Simulation summary

## BeGeN2 (space group Pna21, orthorhombic), 600 K
r2SCAN results
wavenumber below which modes carry 50% of the heat in a polycrystal with 100 nm grains: 144 cm⁻¹
wavenumber below which modes carry 90% of the heat in a polycrystal with 100 nm grains: 317 cm⁻¹

## LaPdP (space group P63/mmc, hexagonal)
r2SCAN results
SC transition temperature (mu star = 0.10): 0.00 K
SC transition temperature (mu star = 0.16): 0.00 K